DFT results

[PET-OMAD-S (machine-learned potential)] Ti5Al3C (space group P63/mcm): ΔE_f = -0.5 eV atom⁻¹
[vdW-DF3-opt1] Sb4Ti3 (space group I4/mmm, tetragonal): calculated band gap E_g = 0.0 eV